With HSE06+D3, we obtain for CaI2 in P-3m1 a volume of 38.1 Å³/atom.

Calculations on the (310) surface of Nb2Co in I4/mcm (no spin) with r²SCAN yield a work function of 4.03 eV.

With Boltzmann equation in r²SCAN, we obtain for ScCrO3 in Pnma a share of the lattice thermal conductivity that is tunnelling between modes at 300 K by the Boltzmann equation in r2SCAN of 10.58 % and a mean width of the phonons, as a share of their frequency, at 300 K by the Boltzmann equation in r2SCAN of 2.13 %.

Calculations on Sr3Ni2Cu4P6 in Immm with r²SCAN yield a volume of 16.8 Å³/atom.

With G0W0 from r²SCAN, before the exciton, we obtain for Rb2PdO2 in Immm a calculated band gap by G0W0, before the exciton of 3.32 eV.

With derived from Eliashberg theory (on r²SCAN's linear response, with PBEsol's spin-orbit correction), we obtain for Nb6PdPt in Pm-3 a depairing current density without defects of 75 MA/cm².

With r²SCAN, we obtain for Zn2AsI in I-42d a lattice thermal conductivity in its best direction at 300 K by the Boltzmann equation in r2SCAN of 0.98 W/(m K).

With HSE06+D3, we obtain for alpha-HIO3 a formation energy of -0.44 eV/atom. Experimentally, it has a formation enthalpy of -56.77 kcal/mol (298 K).

Calculations on PrLuO3 in Pnma with r²SCANh (remark: 4f levels left out) yield a calculated least direct gap of 6.00 eV.

With r²SCAN+U, we obtain for Li2NiO3 in C2/m a formation energy of -1.60 eV/atom.

Calculations on chalcopyrite CuAlSe2 with r²SCAN+rVV10 yield a density of 4.83 g/cm³, an energy above competing phases of -35 meV/atom and a cohesive energy of 4.06 eV/atom. Experiment gives it a density of 4.7 g/cm³ (chalcopyrite).

With r²SCAN, from the optical spectrum, we obtain for Fe5AlSi4 in P4/mmm a plasma energy of the free electrons of 4.09 eV.

With r²SCAN+rVV10, we obtain for Ba2GeTe2Se2 in P2_1/m a shear modulus of 15 GPa and a Young's modulus of 38 GPa.

With r²SCAN0, we obtain for CdAl4O7 in C2/c (remark: without LO-TO splitting) a highest zone-center phonon of 951 cm-1.

With r²SCAN, we obtain for ordered Hf0.5Zr0.5TiAs in I4mm a ratio of the second-greatest to the greatest of the three principal plasma energies of 1, a share of sunlight that a flat surface absorbs of 44 %, a transmittance of daylight through a film 200 nm thick of 0.00 %, a plasmonic quality −ε1/ε2 at 555 nm of 0.00, a reflectance at 555 nm of 49 % and a contrast of the reflectance between polarisations at 555 nm of 4 points.

Calculations on Ni5Pd4 in I4/mmm with r²SCAN yield a calculated band gap of 0.00 eV.

With r²SCAN, we obtain for UNi2Sn2 in I4/mmm a formation energy of -0.24 eV/atom.

Calculations on Ga2S3 in R-3c (temperature: 300, mass of: Ga, mass: 114.8) with Boltzmann equation in r²SCAN, with Ga's mass set to 114.8 yield a mean lattice thermal conductivity at 300 K by the Boltzmann equation in r2SCAN, with one element's mass changed of 2.57 W/(m K), a lattice thermal conductivity in its best direction at 300 K by the Boltzmann equation in r2SCAN, with one element's mass changed of 3.36 W/(m K), a lattice thermal conductivity in its worst direction at 300 K by the Boltzmann equation in r2SCAN, with one element's mass changed of 2.18 W/(m K), a ratio of the best direction's lattice thermal conductivity to the worst's at 300 K by the Boltzmann equation in r2SCAN, with one element's mass changed of 1.54, a mean lattice thermal conductivity with one isotope of each element at 300 K by the Boltzmann equation in r2SCAN, with one element's mass changed of 2.58 W/(m K) and a mean width of the phonons, as a share of their frequency, at 300 K by the Boltzmann equation in r2SCAN, with one element's mass changed of 4.11 %.

Calculations on RaSi2O5 in C2/c with r²SCAN yield a volume of 16.0 Å³/atom.

With r²SCAN+rVV10, we obtain for a (20-5)-oriented surface of Cu3HgTe2 in C2/m a surface energy of 0.32 J/m2.

Calculations on Ba2O in P4/nmm with r²SCAN yield a width of the clear window above the lowest plasmon of 0.00 eV, a width of the hyperbolic range of photon energy of 0.35 eV, a chroma C* of 3, a lightness L* of 67, a redness a* of 0.00 and a yellowness b* of 3.

Calculations on YCu2Si2 in I4/mmm with r²SCAN yield a shear modulus of 80 GPa and a Young's modulus of 198 GPa.

Calculations on RbScO2 in R-3m with HSE yield a calculated least direct gap of 5.32 eV.

With r²SCAN+U, we obtain for MgMnFeTaO6 in R3 a bulk modulus of 179 GPa.

Calculations on Ta4NbGe3 in I4/mcm (spin-orbit: if heavy) with Ziman's formula (on r²SCAN's electron-phonon coupling, with PBEsol's spin-orbit correction) yield a rise of the phonon-limited resistivity with temperature at 300 K in r2SCAN, with any correction for spin-orbit coupling of 0.358 % per K.

With an index that was given by hand, we obtain for MAX-phase V2GaC (gap: HSE06) (remark: with an index that was given by hand) a mask's difference in best focus between two pitches of 5.7 nm, a thickness for an optical density of 3 at 193 nm of 66 nm, a contrast of the mask's dense lines of 98.4 %, a film's refractive index n at 193 nm of 2.00 and a film's extinction coefficient k at 193 nm of 1.59.

Calculations on Bi6NbO12 in R-3 with r²SCAN yield a bulk modulus of 76 GPa.

With r²SCAN's bands fitted to HSE06's (with spin-orbit coupling), we obtain for Al2Te2Se in Cc a band gap of the bands used, in HSE06 with spin-orbit coupling of 2.64 eV.

With Meep, on r²SCAN, we obtain for Tb2RhIr in Fm-3m a contrast of the mask's dense lines of 94.2 % and a mask's difference in best focus between two pitches of 6.7 nm.

With r²SCAN+rVV10, we obtain for ZrTi2Bi in P4_2/mmc a density of 8.16 g/cm³, an energy above competing phases of 140 meV/atom, a cohesive energy of 4.79 eV/atom and a states at Fermi level of 1.05 per eV per atom.

With r²SCAN+U, we obtain for HgFe2O4 in Fd-3m a shear modulus of 44 GPa and a Young's modulus of 121 GPa.

With r²SCAN with independent particles and r²SCANh's gap, where absorption reaches 1 per μm, we obtain for brownmillerite Ba2In2O5 (gap: own, wavelength: 589, thickness: 500) (remark: 0.82 eV above the gap) a photon energy at which absorption reaches 1 per μm of 2.95 eV.